Crystal	Space group	Case	Theory	Result
C26H10N4Te4	P-1	-	r2SCAN+D3(BJ)	ρ_calc 2.479 g/cm^3; avg. NN distance rNN 1.272 Å; unit-cell edge length a 7.778 Å; b-axis length 7.931 Å; unit-cell parameter c 9.828 Å; ⟨dNN⟩ (Te site, 2-fold coordination) 2.082 Å
RuGaC	P2_1/m	-	r2SCAN	ρ_calc 8.071 g/cm^3; avg. NN distance rNN 1.949 Å; unit-cell edge length a 4.713 Å; b-axis length 4.676 Å; unit-cell parameter c 6.911 Å; conventional unit cell angle β 98.94 degrees
WCoSi	F-43m	-	PBEsol	ρ_calc 10.79 g/cm^3; avg. NN distance rNN 2.383 Å; unit-cell edge length a 5.503 Å; ⟨dNN⟩ (W site, 4-fold coordination) 2.383 Å
SrRhHgGa2	P4/mmm	-	r2SCAN	ρ_calc 7.388 g/cm^3; avg. NN distance rNN 2.627 Å; unit-cell edge length a 4.757 Å; unit-cell parameter c 5.270 Å; ⟨dNN⟩ (Rh site, 6-fold coordination) 2.464 Å
GeC2P4	Pn-3m	-	r2SCAN	ρ_calc 0.807 g/cm^3; avg. NN distance rNN 1.754 Å; unit-cell edge length a 9.681 Å; mean first-shell distance at the P site 1.618 Å
Ba4Zn6AlTlSn8	I-42m	-	r2SCAN	ρ_calc 6.622 g/cm^3; avg. NN distance rNN 2.934 Å; unit-cell edge length a 6.866 Å; unit-cell parameter c 22.58 Å; ⟨dNN⟩ (Al site, 4-fold coordination) 2.763 Å
RhNi3Ag4	R3m	-	PBEsol	ρ_calc 10.56 g/cm^3; avg. NN distance rNN 2.601 Å; unit-cell edge length a 2.710 Å; unit-cell parameter c 52.69 Å; ⟨dNN⟩ (Rh site, 12-fold coordination) 2.760 Å
Mo5RhPt2	P3m1	-	PBEsol	ρ_calc 13.39 g/cm^3; avg. NN distance rNN 2.709 Å; unit-cell edge length a 2.755 Å; unit-cell parameter c 18.35 Å; ⟨dNN⟩ (Mo site, 12-fold coordination) 2.782 Å
pyrochlore bismuth pyrostannate	Fd-3m	-1% equibiaxial strain in (110)	HSE06	ρ_calc 8.643 g/cm^3; avg. NN distance rNN 2.115 Å; min. Bi–1NN distance 2.284 Å; largest Bi–ligand distance in the first coordination shell 2.600 Å; out-of-plane strain normal to (110) 0.905 %
CuInSnTe4	Imma	-	r2SCAN	ρ_calc 6.306 g/cm^3; avg. NN distance rNN 2.702 Å; unit-cell edge length a 8.417 Å; b-axis length 8.431 Å; unit-cell parameter c 11.98 Å; ⟨dNN⟩ (Te site, 4-fold coordination) 2.881 Å
AgCl3	R-3m	-	r2SCAN	ρ_calc 3.395 g/cm^3; avg. NN distance rNN 2.410 Å; unit-cell edge length a 4.034 Å; unit-cell parameter c 22.30 Å; mean first-shell distance at the Cl site 2.556 Å
MgTaCu4	F-43m	-	r2SCAN	ρ_calc 9.370 g/cm^3; avg. NN distance rNN 2.571 Å; unit-cell edge length a 6.880 Å; ⟨dNN⟩ (Ta site, 16-fold coordination) 2.884 Å
NbSn2S5Se	P3m1	-	rev-vdW-DF2	ρ_calc 4.762 g/cm^3; avg. NN distance rNN 2.567 Å; unit-cell edge length a 3.600 Å; unit-cell parameter c 17.70 Å; ⟨dNN⟩ (Nb site, 6-fold coordination) 2.580 Å
Cd3InTa2Pd18	I4mm	-	r2SCAN	ρ_calc 12.03 g/cm^3; avg. NN distance rNN 2.761 Å; unit-cell edge length a 5.587 Å; unit-cell parameter c 24.14 Å; ⟨dNN⟩ (In site, 12-fold coordination) 2.839 Å
ordered Zr0.5Ti0.5PdSi	R3m	-	HSE06	ρ_calc 6.460 g/cm^3; avg. NN distance rNN 2.522 Å; unit-cell edge length a 4.197 Å; unit-cell parameter c 20.63 Å; ⟨dNN⟩ (Pd site, 8-fold coordination) 2.573 Å
WSn2S5Se	Cm	-	r2SCAN+rVV10	ρ_calc 5.398 g/cm^3; avg. NN distance rNN 2.472 Å; unit-cell edge length a 13.21 Å; b-axis length 3.556 Å; unit-cell parameter c 8.876 Å; conventional unit cell angle β 102.9 degrees